First-principles data

- trigonal Cd6STe5 (P3m1, no. 156), neutral Cd monovacancy (site 4 of 6), 36-atom cell: DFT-r2SCAN mean outward displacement of first-shell atoms from the defect site -0.252 Å, maximum displacement of a host atom from its unrelaxed position 0.286 Å